Simulation summary

DFT-LDA gives monoclinic H₃Nb₂Se₆Ta (Cm) an energy of mixing ΔE_mix (reference states: TaSe₂H and NbSe₂H, both in space group R3m) of -0.521 meV/atom.